{"formula": "ZrAl2Ge", "sg": "I4/mmm", "xc": "r2SCAN", "absorption cross section per unit volume of a small sphere in water from 400 to 700 nm [μm²/μm³]": 8.0, "absorption cross section per unit volume of a small sphere in water from 700 to 1350 nm [μm²/μm³]": 3.4}
{"formula": "Mg₃RhCu₂In₃", "sg": "#189", "xc": "r2SCAN", "absorption cross section per unit volume of a small sphere in water from 400 to 700 nm [μm²/μm³]": 13, "absorption cross section per unit volume of a small sphere in water from 700 to 1350 nm [μm²/μm³]": 2.9}